Simulation summary

[PET-OMat-S (machine-learned potential)] Cd3Be2S3Te2 (space group R3m): single-crystal elastic constant C44 = 18.48 GPa, polycrystalline Poisson's ratio ν (Hill average) = 0.370, isotropic aggregate VP = 3.827 km/s, S-wave velocity of the polycrystalline material = 1.740 km/s, elastic Debye temperature θD = 200.1 K
[r2SCAN meta-GGA] PdCoSi (space group F-43m): theoretical density = 7.915 g/cm³, nearest-neighbor distance averaged over all atoms = 2.362 Å, unit-cell parameter a = 5.455 Å, mean bond length between the Co site and its 4 nearest neighbours = 2.362 Å
[r2SCAN meta-GGA] ZnCrF6 (space group R-3): formation energy = -2.69 eV per atom
[HSE06 hybrid DFT] GaAsO4 (space group I-4), on the lattice of GaVO4: computed energy band gap = 4.91 eV